First-principles data

PBE+D3(BJ) run on Sn4SSe5Te2 (space group P3m1, trigonal) finished: mean atomic volume = 26.3 Å3/atom
PET-OMat-S (machine-learned potential) run on AlSc3Y2N6 (space group P3m1, trigonal) finished: mean atomic volume = 12.1 Å3/atom
DFT (PBEsol) run on CuAgRu (space group P3m1, trigonal) finished: mean atomic volume = 13.8 Å3/atom
DFT (PBE) run on VTiBa2S6 (space group P-3m1, trigonal), under biaxial strain of +2% in the (0001) plane finished: mean atomic volume = 23.3 Å3/atom